Formula; Symmetry; Functional; Calculated VBM–CBM gap [eV]
TaMoCSe2; P3m1; HSE06+D3(BJ); 0.00